When the (110) surface of Nb5W3 (P4/mmm) (9.1 Å film) is calculated with rev-vdW-DF2, the DOS near E_F (about ±0.2 eV) is 0.990 states/eV per atom.
We ran DFT-PBEsol on a substitutional niobium impurity at the tantalum site (Nb_Ta) (14-fold site) in monoclinic Ta3Zr2Ge4 (#14) (1/12 substitution) and found that its DOS near E_F (about ±0.4 eV) is 0.376 states/eV per atom.
We ran DFT-PBEsol on a substitutional thallium impurity at the aluminum site (Tl_Al) in orthorhombic AlNi4Ge (#26) (1/4 substitution) and found that its ΔE_sub is 2.7 eV.
We ran DFT-PBEsol on a (11-20)-oriented surface of rhombohedral AlCrF6 (#148) (thickness t = 12.4 Å) and found that its surface energy is 0.9 J m⁻².